At the OFR2 level, scheelite-type barium tungstate [I4_1/a, tetragonal] (initial structure: I41/a) shows a calculated smallest valence-to-conduction band gap at the same k-point of 4.696 eV.
At the PBEsol+SOC level, double perovskite CoFeLa2O6 [R-3, rhombohedral] shows a total magnetic moment per atom of 0.50 μ_B/atom.